r²SCAN on r²SCAN+rVV10 geometries gives a surface Al atom (bonded to 3 O, and to F of the adsorbate; 0.3 Å above the adsorbate-free surface's top heavy atom; one of 3 alike) beside intact adsorbed TiF4 on clean α-Al2O3(0001) (adsorption density 0.73 nm⁻²) (remark: partly dissociated, with a bond stretched by over 18%) an initial-state Bader charge of Al (no core hole) of 2.48 e and a q_Bader(Al) with the core hole (hole charge included) of 2.98 e.